Calculated properties

Q: What does HSE06 give for Ga3Al5P7As (space group R3m) (+0.75% isotropic strain within the (0001) plane)?
A: The average volume per atom is 21 Å3/atom.

Q: What does SCAN give for YScGe (space group I4/mmm)?
A: The electronic density of states near the Fermi level (within about 0.2 eV) is 1.097 states/eV per atom.